Sn3SiO8 (P3m1) by GGA-PBEsol (remark: doubtful: the cell and its end members may not have kept one structure) -> alloy formation enthalpy from the P63/mmc parent compounds SiO2 and SnO2 43.25 meV/atom
ordered Sn0.5Si0.5O2 (No. 186) by HSE (remark: doubtful: the cell and its end members may not have kept one structure) -> alloy formation enthalpy from the P63/mmc parent compounds SiO2 and SnO2 14.69 meV/atom